Simulation summary

Q: What does ωB97M-V//ωB97X-D3(BJ) give for the gas-phase dissociation NiH(dmamp)⁺ → Ni(dmamp)⁺ + H (dmamp: 1-dimethylamino-2-methyl-2-propoxo) (remark: not checked against measurements)?
A: The dissociation energy at 0 K is 1.26 eV.

Q: What does ωB97M-V//ωB97X-D3(BJ) give for the gas-phase dissociation TeH(hmds)⁻ → TeH + hmds⁻ (hmds: bis(trimethylsilyl)amido) (remark: not checked against measurements)?
A: The dissociation energy at 0 K is 0.66 eV.

Q: What does ωB97M-V//ωB97X-D3(BJ) give for the gas-phase dissociation GaMe(NMe2)⁺ → GaMe + NMe2⁺ (rearranged) (remark: not checked against measurements)?
A: The dissociation energy at 0 K is 1.14 eV.

Task: estimate the ωB97M-V//ωB97X-D3(BJ) result for the gas-phase dissociation MgCp(NEt2)⁺ → MgCp + NEt2⁺ (rearranged) (remark: not checked against measurements).
Answer: dissociation energy at 0 K 1.44 eV

Task: estimate the ωB97M-V//ωB97X-D3(BJ) result for the gas-phase dissociation LaCl3(py)⁺ → LaCl2(py)⁺ (rearranged) + Cl (py: pyridine) (remark: not checked against measurements).
Answer: dissociation energy at 0 K 1.04 eV

Task: estimate the ωB97M-V//ωB97X-D3(BJ) result for the gas-phase dissociation MoO(NMe2)2⁺ → MoO(NMe2) + NMe2⁺ (rearranged) (remark: not checked against measurements).
Answer: dissociation energy at 0 K 2.69 eV

Q: What does ωB97M-V//ωB97X-D3(BJ) give for the gas-phase dissociation GaCl2(iPr-amd)⁺ → GaCl2 + iPr-amd⁺ (rearranged) (iPr-amd: N,N'-diisopropylacetamidinato) (remark: not checked against measurements)?
A: The dissociation energy at 0 K is 1.78 eV.

Q: What does ωB97M-V//ωB97X-D3(BJ) give for the gas-phase dissociation SeCl(OSiMe3)⁻ → SeCl⁻ + OSiMe3 (remark: not checked against measurements)?
A: The dissociation energy at 0 K is 2.24 eV.